Calculated properties

We ran r²SCAN on Ca2V2O7 (P41212) and found that its mean atomic volume is 13.7 A^3/atom.
When Zr₂N₂Te (P3̄m1, trigonal) is calculated with r²SCAN, the mean atomic volume is 16.8 A^3/atom.
When Al₃₉Ti₁₉Hf₂ (Pmmm, orthorhombic) is calculated with r²SCAN, the mean atomic volume is 15.9 A^3/atom.
We ran r²SCAN on Mo₃ZrN₆ (P6₃/mcm, hexagonal) and found that its mean atomic volume is 11.8 A^3/atom.
We ran r²SCAN on TaW2B3 (Cmcm) and found that its mean atomic volume is 10.6 A^3/atom.
We ran r²SCAN on IrBi₁₂Y₃O₂₄ (R3̄, rhombohedral) and found that its mean atomic volume is 16.8 A^3/atom.
When AlLa₂P₃ (Pnma, orthorhombic) is calculated with r²SCAN, the mean atomic volume is 23.6 A^3/atom.
We ran r2SCAN+rVV10 on Ga₂Th₂NaGe₂N₂ (P3̄m1, trigonal) and found that its mean atomic volume is 20.2 A^3/atom.